Crystal, Symmetry, System, Functional, Remark, Result
gas-phase reaction AsH2(nPr) → AsH + C3H8, -, -, PBE0-D3(BJ), -, "imaginary frequency of the transition state (absolute value) 367 cm⁻¹; interatomic distance between arsenic and hydrogen in the transition state, for the bond that breaks 1.645 Å; interatomic distance between arsenic and carbon in the transition state, for the bond that breaks 2.346 Å; C-H distance of the forming bond at the TS 1.290 Å"
reaction Al(CH2CHCH2)(N(CH3)2)* → Al(N(CH3)2)* + CH2CHCH2* on Al/Co-terminated CoAl(110), -, -, optB88-vdW//rev-vdW-DF2, this method puts whole depositions too far uphill, reaction energy at infinite separation of the adsorbed species -0.24 eV
Co(cyclo[CCHCHCHCH])Cp adsorbed on Co(0001), -, -, RPBE//rev-vdW-DF2, the same calculation in rev-vdW-DF2 missed its lab check, "ΔE_f (vs. Co(s), CH4(g), H2(g)) 13.36 eV"
hydrogenated amorphous silicon carbonitride (SiCN:H) with 21% H (modelled as Si46N32C26H28), -, "reaction Si-C + H2O → Si-OH + H-C of one molecule with one Si-C bond, at one 1.92 Å bond picked for a low transition state, with the attacked Si bonded to 2 N and 2 C, and the leaving C to 1 H and 3 Si at angles of 84°, 111° and 113° to the bond, in the product", r2SCAN+rVV10, the glass is a bond-switching model, Bader atomic charge Q of the attacked silicon centre 3.05 e; atoms-in-molecules (AIM) net charge of the leaving carbon -1.51 e; Bader charge on the O atom of the molecule -1.50 e; partial charge (Bader) on the transferred H 0.07 e
dissociation of adsorbed SiH3Cl into adsorbed SiH2Cl and an adsorbed H atom on Ni-terminated δ-Ni2Si(100) (axes b < a < c), -, -, optB88-vdW//rev-vdW-DF2, the same calculation in rev-vdW-DF2 missed its lab check; it probably has a faster way to split, "transition-state energy relative to the adsorbed reactant 0.05 eV; E_a,app (from the gas-phase reactant) -1.65 eV"
zinc-blende gallium antimonide, F-43m, phosphorus replacing gallium, DD-RSH-CAM, "an unsure finite-size correction; spin-orbit coupling matters here, and is left out", charge-state transition level (+/0) referenced to the VBM 0.45 eV; charge-state transition level (+/0) under the CBM 0.56 eV
bare Mo(110), -, "C atom (in C8H13Pt; bonded to H and 2 C, and to 3 Mo of the surface; one of 2 alike) of the adsorbed product of the step Pt(MeCp)Me3 → Pt(MeCp)Me2* + Me*, coverage 0.89 per nm²", PBEsol ΔSCF on r2SCAN+rVV10 geometries, not checked against measurements; the product may have lower forms, "core-level C 1s binding-energy shift (relative to C bonded to H, 2 C and Pt in gaseous Pt(MeCp)Me3, 1.43, 1.43 and 2.33 Å from its heavy neighbours, after adding the adsorbate-free surface's work function) -0.85 eV"
Al, Fm-3m, "F trapped at a vacancy, F next to 3 Al", DFT (r2SCAN), not checked against measurements, "binding energy E_b between the vacancy and the F interstitial (zero-point vibrations omitted, positive if binding is favourable) 1.09 eV; binding energy E_b between the vacancy and the F interstitial (zero-point vibrations included, positive if binding is favourable) 1.08 eV"
gadolinium- and germanium-doped Pca2_1 HfO2 with the two dopants on 12.5% and 6.25% of the cation sites respectively and 3.12% of the O sites vacant for charge compensation, -, "stress-free, Hf26Gd4Ge2O62 SQS supercell, one configuration", DFT (PBEsol), not checked against measurements, a 5.234 Å; unit-cell edge b 5.081 Å; unit-cell parameter c 5.097 Å
bare monoclinic HfO2(001), -, "C atom (bonded to 2 O and C, and to O of the surface) of intact adsorbed acetic acid, coverage 0.95 per nm²", PBEsol ΔSCF on r2SCAN+rVV10 geometries, "its lab check passed, but had no case like this; the surface is metastable, as it has a lower form; at best metastable, as a reacted form is lower; a bond of the surface opens", C 1s XPS peak position on a binding-energy scale zeroed at the adsorbate-free surface's vacuum level and calibrated with one measured line 295.09 eV
amorphous phase of In-Ga-Zn-O with 1:1:2 cation stoichiometry, -, "Zn atom (bonded to 4 O; 3.80 Å from the defect) at an O vacancy (charge 0; the missing O was bonded to 1 In and 3 Zn; nearest metals In at 1.6 Å, Zn at 1.8 Å, Zn at 2.3 Å, Zn at 2.4 Å and Ga at 3.6 Å)", LAK on r2SCAN geometries, such values missed their lab check; a learned potential made the glass, ⁶⁷Zn NMR quadrupolar coupling parameter C_Q 27.5 MHz
amorphous phase of In-Ga-Zn-O with 2:3:1 cation stoichiometry, -, "O atom (bonded to 1 In, 1 Ga and 1 Zn; 3.45 Å from the defect) at interstitial H (charge -1; as H on metal; nearest metals Zn at 1.6 Å, Ga at 2.6 Å, Ga at 2.7 Å, Ga at 3.1 Å and Ga at 3.1 Å)", LAK on r2SCAN geometries, "such values missed their lab check; a learned potential made the glass; usually not the lowest form at this charge; the sign means little, as η is near 1", ¹⁷O quadrupolar coupling constant C_Q -4.38 MHz